Computed values

RPBE + harmonic transition-state theory on rescaled r²SCAN geometries and vibrations predicts that an additional Cl atom in a-MoN (mean over cells, no tunneling) (remark: not checked against measurements; a site's energy may be too low, if the glass itself settled; a most stable site has a host atom moved to another place, and a lower one may have been missed; mostly host atoms move at a saddle, so the prefactor is poor; the glass itself settled at a site, which makes this unsure; leaves out a cell with no converged saddle; for H in metallic glasses such barriers are mostly above the measured ones; a learned potential made the glass; may be off by several orders of magnitude) has a common logarithm of the diffusion coefficient D (m² s⁻¹) at 25 °C of -77.3, a common logarithm of the diffusion coefficient D (m² s⁻¹) at 100 °C of -63.2 and a common logarithm of the diffusion coefficient D (m² s⁻¹) at 400 °C of -38.4. PBEsol + harmonic transition-state theory on rescaled r²SCAN geometries and vibrations gives chlorine diffusing interstitially in Al₃Ti in I4/mmm, No. 139 (in the fastest direction, within the (001) plane) (remark: not checked against measurements; most of the impurity would be trapped at vacancies, so a measured diffusivity would be lower) a log₁₀[D(100 °C)/(m² s⁻¹)] of -11.7, a log₁₀[D(400 °C)/(m² s⁻¹)] of -9.4, a log₁₀[D(800 °C)/(m² s⁻¹)] of -8.3, a diffusion E_a (local Arrhenius slope, 400 °C) of 0.39 eV and a log10 of the diffusion pre-exponential factor D_0 (m²/s) at 400 °C of -6.5. r²SCAN+rVV10 + harmonic transition-state theory on rescaled r²SCAN geometries and vibrations gives phosphorus diffusing interstitially in Ru in P6₃/mmc, No. 194 (in the fastest direction, along [001]) (remark: not checked against measurements; the small cell strains the interstitial, raising its energy; the small cell strains the saddle, raising its energy; most of the impurity would be trapped at vacancies, so a measured diffusivity would be lower) a log₁₀[D(100 °C)/(m² s⁻¹)] of -19.0, a log₁₀[D(400 °C)/(m² s⁻¹)] of -13.4, a log₁₀[D(800 °C)/(m² s⁻¹)] of -10.8, a diffusion E_a (local Arrhenius slope, 400 °C) of 0.93 eV and a log10 of the diffusion pre-exponential factor D_0 (m²/s) at 400 °C of -6.4. RPBE + harmonic transition-state theory on rescaled r²SCAN geometries and vibrations predicts that an additional O atom in a-Mo₂C (mean over cells, no tunneling) (remark: not checked against measurements; for H in metallic glasses such barriers are mostly above the measured ones; a learned potential made the glass; may be off by several orders of magnitude) has a common logarithm of the diffusion coefficient D (m² s⁻¹) at 25 °C of -45.6, a common logarithm of the diffusion coefficient D (m² s⁻¹) at 100 °C of -37.8 and a common logarithm of the diffusion coefficient D (m² s⁻¹) at 400 °C of -23.9. PBEsol + harmonic transition-state theory on rescaled r²SCAN geometries and vibrations gives hydrogen diffusing interstitially in Al₃Ni₂ in P3̄m1, No. 164 (no tunneling, in the slowest direction, nearly isotropic) (remark: not checked against measurements) a log₁₀[D(100 °C)/(m² s⁻¹)] of -14.5, a log₁₀[D(400 °C)/(m² s⁻¹)] of -10.7, a log₁₀[D(800 °C)/(m² s⁻¹)] of -9.0, a diffusion E_a (local Arrhenius slope, 400 °C) of 0.61 eV and a log10 of the diffusion pre-exponential factor D_0 (m²/s) at 400 °C of -6.1. r²SCAN + harmonic transition-state theory on rescaled RPBE geometries and vibrations gives oxygen diffusing interstitially in Co in Fm3̄m, No. 225 (ferromagnetic) (remark: the same calculation in RPBE missed its lab check on diffusivities; this functional tends to overestimate metals' moments) a log₁₀[D(100 °C)/(m² s⁻¹)] of -23.6, a log₁₀[D(400 °C)/(m² s⁻¹)] of -15.9, a log₁₀[D(800 °C)/(m² s⁻¹)] of -12.4, a diffusion E_a (local Arrhenius slope, 400 °C) of 1.27 eV and a log10 of the diffusion pre-exponential factor D_0 (m²/s) at 400 °C of -6.4. r²SCAN + harmonic transition-state theory on rescaled RPBE geometries and vibrations predicts that chlorine diffusing interstitially in Ni in Fm3̄m, No. 225 (ferromagnetic) (remark: not checked against measurements; this functional tends to overestimate metals' moments; most of the impurity would be trapped at vacancies, so a measured diffusivity would be lower) has a log₁₀[D(100 °C)/(m² s⁻¹)] of -10.8, a log₁₀[D(400 °C)/(m² s⁻¹)] of -8.8, a log₁₀[D(800 °C)/(m² s⁻¹)] of -7.9, a diffusion E_a (local Arrhenius slope, 400 °C) of 0.33 eV and a log10 of the diffusion pre-exponential factor D_0 (m²/s) at 400 °C of -6.3. r²SCAN+rVV10 + harmonic transition-state theory on rescaled r²SCAN geometries and vibrations gives fluorine diffusing interstitially in Ir in Fm3̄m, No. 225 (remark: not checked against measurements; most of the impurity would be trapped at vacancies, so a measured diffusivity would be lower) a log₁₀[D(100 °C)/(m² s⁻¹)] of -27.1, a log₁₀[D(400 °C)/(m² s⁻¹)] of -17.7, a log₁₀[D(800 °C)/(m² s⁻¹)] of -13.3, a diffusion E_a (local Arrhenius slope, 400 °C) of 1.57 eV and a log10 of the diffusion pre-exponential factor D_0 (m²/s) at 400 °C of -6.0. RPBE + harmonic transition-state theory on rescaled r²SCAN geometries and vibrations gives N migration by the interstitial mechanism in TiSi2 in Fddd (with a the shortest axis and c the longest, in the fastest direction, along [010]) (remark: not checked against measurements) a log₁₀[D(100 °C)/(m² s⁻¹)] of -17.5, a log₁₀[D(400 °C)/(m² s⁻¹)] of -12.5, a log₁₀[D(800 °C)/(m² s⁻¹)] of -10.1, a diffusion E_a (local Arrhenius slope, 400 °C) of 0.83 eV and a log10 of the diffusion pre-exponential factor D_0 (m²/s) at 400 °C of -6.2. r²SCAN+rVV10 + harmonic transition-state theory on rescaled r²SCAN geometries and vibrations gives fluorine diffusing interstitially in Ag in Fm3̄m, No. 225 (remark: not checked against measurements; most of the impurity would be trapped at vacancies, so a measured diffusivity would be lower) a log₁₀[D(100 °C)/(m² s⁻¹)] of -11.1, a log₁₀[D(400 °C)/(m² s⁻¹)] of -9.0, a log₁₀[D(800 °C)/(m² s⁻¹)] of -8.0, a diffusion E_a (local Arrhenius slope, 400 °C) of 0.34 eV and a log10 of the diffusion pre-exponential factor D_0 (m²/s) at 400 °C of -6.4. r²SCAN+rVV10 + harmonic transition-state theory on rescaled r²SCAN geometries and vibrations predicts that carbon diffusing interstitially in Al₂Au in Fm3̄m, No. 225 (remark: not checked against measurements) has a log₁₀[D(100 °C)/(m² s⁻¹)] of -17.9, a log₁₀[D(400 °C)/(m² s⁻¹)] of -12.4, a log₁₀[D(800 °C)/(m² s⁻¹)] of -10.0, a diffusion E_a (local Arrhenius slope, 400 °C) of 0.90 eV and a log10 of the diffusion pre-exponential factor D_0 (m²/s) at 400 °C of -5.7. r²SCAN+rVV10 + harmonic transition-state theory on rescaled r²SCAN geometries and vibrations gives nitrogen diffusing interstitially in Pd in Fm3̄m, No. 225 (remark: the same calculation in r2SCAN missed its lab check on diffusivities; run without spin, though r2SCAN would give the crystal moments) a log₁₀[D(100 °C)/(m² s⁻¹)] of -19.9, a log₁₀[D(400 °C)/(m² s⁻¹)] of -13.9, a log₁₀[D(800 °C)/(m² s⁻¹)] of -11.2, a diffusion E_a (local Arrhenius slope, 400 °C) of 0.98 eV and a log10 of the diffusion pre-exponential factor D_0 (m²/s) at 400 °C of -6.6. RPBE + harmonic transition-state theory on rescaled r²SCAN geometries and vibrations predicts that chlorine diffusing interstitially in AlNi in Pm3̄m, No. 221 (remark: not checked against measurements; the small cell strains the interstitial, raising its energy; the small cell strains the saddle, raising its energy; most of the impurity would be trapped at vacancies, so a measured diffusivity would be lower) has a log₁₀[D(100 °C)/(m² s⁻¹)] of -10.5, a log₁₀[D(400 °C)/(m² s⁻¹)] of -8.9, a log₁₀[D(800 °C)/(m² s⁻¹)] of -8.2, a diffusion E_a (local Arrhenius slope, 400 °C) of 0.26 eV and a log10 of the diffusion pre-exponential factor D_0 (m²/s) at 400 °C of -7.0. r²SCAN+rVV10 + harmonic transition-state theory on rescaled r²SCAN geometries and vibrations gives helium diffusing interstitially in Al₂Cu in I4/mcm, No. 140 (in the fastest direction, along [001]) (remark: not checked against measurements; most of the impurity would be trapped at vacancies, so a measured diffusivity would be lower) a log₁₀[D(100 °C)/(m² s⁻¹)] of -14.9, a log₁₀[D(400 °C)/(m² s⁻¹)] of -11.0, a log₁₀[D(800 °C)/(m² s⁻¹)] of -9.3, a diffusion E_a (local Arrhenius slope, 400 °C) of 0.64 eV and a log10 of the diffusion pre-exponential factor D_0 (m²/s) at 400 °C of -6.3. r²SCAN + harmonic transition-state theory gives an additional C atom in a-Ru₅₀Ta₅₀ (mean over cells, no tunneling) (remark: not checked against measurements; for H in metallic glasses such barriers are mostly above the measured ones; a learned potential made the glass; may be off by several orders of magnitude) a common logarithm of the diffusion coefficient D (m² s⁻¹) at 25 °C of -39.1, a common logarithm of the diffusion coefficient D (m² s⁻¹) at 100 °C of -32.5 and a common logarithm of the diffusion coefficient D (m² s⁻¹) at 400 °C of -20.9. RPBE + harmonic transition-state theory on rescaled r²SCAN geometries and vibrations predicts that carbon diffusing interstitially in TiSi in Pnma, No. 62 (in the slowest direction, along [001]) (remark: not checked against measurements; reaching this path from the most stable site may cost more) has a log₁₀[D(100 °C)/(m² s⁻¹)] of -28.5, a log₁₀[D(400 °C)/(m² s⁻¹)] of -18.5, a log₁₀[D(800 °C)/(m² s⁻¹)] of -13.9, a diffusion E_a (local Arrhenius slope, 400 °C) of 1.66 eV and a log10 of the diffusion pre-exponential factor D_0 (m²/s) at 400 °C of -6.1. r²SCAN+rVV10 + harmonic transition-state theory on rescaled r²SCAN geometries and vibrations predicts that H migration by the interstitial mechanism in Zr in P63/mmc (no tunneling, in the fastest direction, nearly isotropic) (remark: the same calculation in r2SCAN missed its lab check on activation energies) has a log₁₀[D(100 °C)/(m² s⁻¹)] of -12.7, a log₁₀[D(400 °C)/(m² s⁻¹)] of -9.8, a log₁₀[D(800 °C)/(m² s⁻¹)] of -8.4, a diffusion E_a (local Arrhenius slope, 400 °C) of 0.49 eV and a log10 of the diffusion pre-exponential factor D_0 (m²/s) at 400 °C of -6.1. RPBE + harmonic transition-state theory on rescaled r²SCAN geometries and vibrations predicts that an additional H atom in a-WSi₂ (mean over cells, no tunneling) (remark: not checked against measurements; a cell of the glass isn't fully settled; the chain of hops may not join up in DFT; for H in metallic glasses such barriers are mostly above the measured ones; a learned potential made the glass; may be off by several orders of magnitude) has a common logarithm of the diffusion coefficient D (m² s⁻¹) at 25 °C of -23.0, a common logarithm of the diffusion coefficient D (m² s⁻¹) at 100 °C of -19.7 and a common logarithm of the diffusion coefficient D (m² s⁻¹) at 400 °C of -13.8. r²SCAN + harmonic transition-state theory predicts that hydrogen diffusing interstitially in Hf in P6₃/mmc, No. 194 (no tunneling, in the fastest direction, nearly isotropic) (remark: this method missed its lab check on activation energies) has a log₁₀[D(100 °C)/(m² s⁻¹)] of -12.7, a log₁₀[D(400 °C)/(m² s⁻¹)] of -9.8, a log₁₀[D(800 °C)/(m² s⁻¹)] of -8.4, a diffusion E_a (local Arrhenius slope, 400 °C) of 0.49 eV and a log10 of the diffusion pre-exponential factor D_0 (m²/s) at 400 °C of -6.1. PBEsol + harmonic transition-state theory on rescaled r²SCAN geometries and vibrations predicts that fluorine diffusing interstitially in AlSc in Pm3̄m, No. 221 (remark: not checked against measurements) has a log₁₀[D(100 °C)/(m² s⁻¹)] of -21.2, a log₁₀[D(400 °C)/(m² s⁻¹)] of -14.8, a log₁₀[D(800 °C)/(m² s⁻¹)] of -11.9, a diffusion E_a (local Arrhenius slope, 400 °C) of 1.06 eV and a log10 of the diffusion pre-exponential factor D_0 (m²/s) at 400 °C of -6.9. r²SCAN + harmonic transition-state theory predicts that sulfur diffusing interstitially in Mo in Im3̄m, No. 229 (remark: not checked against measurements; the barrier differs much at the rougher settings that chose the path; most of the impurity would be trapped at vacancies, so a measured diffusivity would be lower) has a log₁₀[D(100 °C)/(m² s⁻¹)] of -10.9, a log₁₀[D(400 °C)/(m² s⁻¹)] of -9.3, a log₁₀[D(800 °C)/(m² s⁻¹)] of -8.6, a diffusion E_a (local Arrhenius slope, 400 °C) of 0.26 eV and a log10 of the diffusion pre-exponential factor D_0 (m²/s) at 400 °C of -7.4. RPBE + harmonic transition-state theory on rescaled r²SCAN geometries and vibrations gives B migration by the interstitial mechanism in NiSi in Pnma (in the slowest direction, along [010]) (remark: not checked against measurements; a lower path may have been missed; most of the impurity would be trapped at vacancies, so a measured diffusivity would be lower) a log₁₀[D(100 °C)/(m² s⁻¹)] of -24.6, a log₁₀[D(400 °C)/(m² s⁻¹)] of -16.6, a log₁₀[D(800 °C)/(m² s⁻¹)] of -12.9, a diffusion E_a (local Arrhenius slope, 400 °C) of 1.34 eV and a log10 of the diffusion pre-exponential factor D_0 (m²/s) at 400 °C of -6.6. r²SCAN+rVV10 + harmonic transition-state theory on rescaled r²SCAN geometries and vibrations predicts that C migration by the interstitial mechanism in CoSi in P213 (remark: not checked against measurements; most of the impurity would be trapped at vacancies, so a measured diffusivity would be lower) has a log₁₀[D(100 °C)/(m² s⁻¹)] of -14.9, a log₁₀[D(400 °C)/(m² s⁻¹)] of -11.2, a log₁₀[D(800 °C)/(m² s⁻¹)] of -9.5, a diffusion E_a (local Arrhenius slope, 400 °C) of 0.61 eV and a log10 of the diffusion pre-exponential factor D_0 (m²/s) at 400 °C of -6.6. r²SCAN+rVV10 + harmonic transition-state theory on rescaled r²SCAN geometries and vibrations gives H migration by the interstitial mechanism in RhAl in Pm-3m (no tunneling) (remark: not checked against measurements) a log₁₀[D(100 °C)/(m² s⁻¹)] of -11.5, a log₁₀[D(400 °C)/(m² s⁻¹)] of -9.3, a log₁₀[D(800 °C)/(m² s⁻¹)] of -8.3, a diffusion E_a (local Arrhenius slope, 400 °C) of 0.36 eV and a log10 of the diffusion pre-exponential factor D_0 (m²/s) at 400 °C of -6.6.